First-principles data

Na3Bi2NpSe6 (C2/m); HSE06 hybrid DFT; calculated E_g^dir 2.26 eV